| Compound | Symmetry | System | Method | Remark | Result |
|---|---|---|---|---|---|
| NaPt4Ga2 | P42/mnm | (110) surface | DFT-r2SCAN | - | specific surface energy 1.37 J/m^2 |
| Tc3Mn4Ga2 | P-1 | - | DFT-r2SCAN | - | formation energy of the most stable exchange antisite pair 0.01 eV |
| La2MgNiO6 | C2/m | - | r²SCAN+U | - | ρ_calc 6.65 g/cc; formation energy with respect to competing phases -8 meV atom⁻¹ |
| ZrAu3 | Pmmn | - | r²SCAN+rVV10 | - | bulk modulus B 168 GPa |
| KPt2Se3 | R-3m | - | r²SCAN+rVV10 | - | volume per atom 24.9 A^3/atom |
| HfSnSe | P4/nmm | - | DFT-r2SCAN | - | bulk modulus B 104 GPa |
| Dy6Mn23 | Fm-3m | - | DFT-r2SCAN | - | G 60 GPa; modulus of elasticity in tension 139 GPa |
| Sr32TaV7N32 | P1 | - | DFT-r2SCAN | - | volume per atom 18.8 A^3/atom |
| ZrNiGa | P-62m | - | DFT-PBEsol | - | bulk modulus B 157 GPa |
| MgZnS2 | Pmn21 | (010) surface | DD-RSH-CAM, as a correction to r²SCAN+rVV10 | about 0.4 eV less on a face of like energy | electron affinity (EA) from the DD-RSH-CAM hybrid functional 3.04 eV; IP (DD-RSH-CAM, most stable surface) 7.83 eV |
| KNd2NbO6 | C2/m | (001) surface | HSE06, as a correction to r²SCAN+rVV10 | 4f levels left out | ionization energy (HSE06) 5.14 eV; electron affinity χ calculated with HSE06 -0.01 eV |
| BaS2 | C2/c | - | DFT-r2SCAN | - | magnetization M 0.00 μB/atom |
| Heusler Cu2TiAl | - | (110) surface plane | DFT-r2SCAN | - | chlorine adsorption energy calculated with the r²SCAN functional -2.198 eV |
| thorium titanate | C2/c | - | DFT-HSE06 | - | calculated band gap 4.91 eV |
| Cd2SnSiP4 | I-4 | substitutional gallium on the silicon site | the study of a defect (r²SCAN, against HSE06's band edges) | - | defect formation energy at mid-gap under the most favorable growth conditions 0.27 eV; formation energy of the defect on its preferred site (Fermi level at midgap, most favourable chemical potentials) 0.27 eV |
| Li2Mn2Si2O7 | Ama2 | - | r²SCAN+U | - | bulk modulus B 103 GPa |
| Ta5W5Mo2 | C2/m | - | DFT-r2SCAN | - | calculated band gap 0.00 eV |
| Fe2VSe3 | P2_1/m | - | r²SCAN+rVV10 | - | E_form -0.58 eV/atom |
| Ag2AlBSe4 | I-4 | - | DFT-r2SCAN | - | acceptor ionisation energy in the hydrogen-like model 143.0 meV; effective Bohr radius of a hydrogenic acceptor 5.4 angstrom; donor level depth E_C − E_D (hydrogenic model) 25.6 meV; donor Bohr radius 29.9 angstrom; effective static dielectric constant seen by a point charge 9.4 |
| BiInO2 | P6_3/mmc | face: (0 0 1), rich: Bi | r²SCAN+rVV10 | - | surface formation energy of the most stable termination of the (001) facet at the upper limit of the bismuth chemical potential 0.97 J/m^2; WF of the (001) termination with the lowest surface energy at the Bi-rich chemical potential limit 3.49 eV |
| La3YO6 | Ia-3 | (111) surface plane | the study of adsorption in HSE06 (starting from r²SCAN's structures) | - | OH adsorption energy (HSE06) 1.00 eV |
| Sc2In2S | R-3m | - | DFT-r2SCAN | - | ρ_calc 5.17 g/cc; formation energy with respect to competing phases 103 meV atom⁻¹; cohesive energy E_c 4.19 eV/atom; electronic DOS g(E_F) 0.56 per eV per atom |
| MgAlSiN3 | P2_1 | - | HSE06+D3 | - | volume per atom 10.2 A^3/atom |
| Zr5Pb3Sn | P6_3/mcm | (11-20) surface plane | DFT-r2SCAN | - | specific surface energy 1.39 J/m^2 |